Simulation summary

formula  space group  system  functional  result
TiNiCuAl  F-43m  +0.5% biaxial strain in the (001) plane  MACE-MPA-0 (machine-learned potential)  lowest optical phonon at the zone centre (negative if imaginary) 117.1 cm⁻¹
LaLu3Se4F4  Imm2  -  GGA-PBEsol  lowest optical phonon at the zone centre (negative if imaginary) 62.47 cm⁻¹; mean electronic relative permittivity 6.859; long-wavelength refractive index (mean over directions) 2.619
BeMg2Zn2Te5  R3m  -2.4% uniaxial strain along [1-100]  r²SCAN  lowest optical phonon at the zone centre (negative if imaginary) 27.14 cm⁻¹; mean electronic relative permittivity 6.414; long-wavelength refractive index (mean over directions) 2.533
tetragonal Cu2AgZn  P4/mmm, #123  lattice parameters set to Pd2AgZn values  GGA-PBEsol  lowest optical phonon at the zone centre (negative if imaginary) 91.44 cm⁻¹
cubic titanium trialuminide  -  -  HSE12s  lowest optical phonon at the zone centre (negative if imaginary) 272.1 cm⁻¹
L12 TiCo3  -  -  SOGGA  lowest optical phonon at the zone centre (negative if imaginary) 196.2 cm⁻¹
monoclinic MgAuAl4  C2/m, #12  -  GGA-PBEsol  lowest optical phonon at the zone centre (negative if imaginary) 64.05 cm⁻¹
cubic MnIrCoSi  F-43m, #216  12 GPa  HSE  lowest optical phonon at the zone centre (negative if imaginary) 224.1 cm⁻¹
monoclinic Zn2Ga2Sn2Sb5As  C2, #5  -  r²SCAN  lowest optical phonon at the zone centre (negative if imaginary) 43.93 cm⁻¹
trigonal CaBi2O6  P-31m, #162  (0001)-plane biaxial strain: -0.5%  HSE  lowest optical phonon at the zone centre (negative if imaginary) 79.50 cm⁻¹
alpha-germanium telluride  -  uniaxial strain ∥ [1-100]: +1%  HSE  lowest optical phonon at the zone centre (negative if imaginary) 98.84 cm⁻¹
trigonal HfSn4Se9Te  P3m1, #156  -  rVV10  lowest optical phonon at the zone centre (negative if imaginary) 11.99 cm⁻¹
tetragonal LaPdZnPb2  I-4m2, #119  -  optB88-vdW  lowest optical phonon at the zone centre (negative if imaginary) -58.24 cm⁻¹
rhombohedral Y6WO12  R-3, #148  (11-20)-plane biaxial strain: +3%  r²SCAN  lowest optical phonon at the zone centre (negative if imaginary) 98.87 cm⁻¹; mean electronic relative permittivity 4.173; long-wavelength refractive index (mean over directions) 2.043
Cd3Pt4Ga  I4/mmm  -  r²SCAN  lowest optical phonon at the zone centre (negative if imaginary) 60.17 cm⁻¹
hexagonal LuCuO2  P6_3/mmc, #194  -  r²SCAN  lowest optical phonon at the zone centre (negative if imaginary) 29.24 cm⁻¹; mean electronic relative permittivity 4.796; long-wavelength refractive index (mean over directions) 2.190; birefringence (extraordinary less ordinary index) -0.176
trigonal Na3BrF2  P-3m1, #164  -  LDA  lowest optical phonon at the zone centre (negative if imaginary) 95.12 cm⁻¹
tetragonal Zn2Y6Ga3Si  I4mm, #107  -  r²SCAN  lowest optical phonon at the zone centre (negative if imaginary) 74.15 cm⁻¹
ScGa3N3As  P3m1  -  SevenNet-l3i5 (machine-learned potential)  lowest optical phonon at the zone centre (negative if imaginary) 43.91 cm⁻¹
rhombohedral Sn4Se3Te  R-3m, #166  lattice parameters set to Pb4Se3Te values  PET-MAD-S 1.6 (machine-learned potential)  lowest optical phonon at the zone centre (negative if imaginary) -69.37 cm⁻¹
AlSnTe3  P-31m  -  r2SCAN+rVV10  lowest optical phonon at the zone centre (negative if imaginary) 32.03 cm⁻¹
TiNb2Al2  P4/mbm  -  GGA-PBEsol  lowest optical phonon at the zone centre (negative if imaginary) 120.6 cm⁻¹
tetragonal PdIn2  P4/nmm, #129  -  GGA-PBEsol  lowest optical phonon at the zone centre (negative if imaginary) 16.31 cm⁻¹
trigonal MgLaNi2Bi2  P-3m1, #164  -  r²SCAN  lowest optical phonon at the zone centre (negative if imaginary) 54.15 cm⁻¹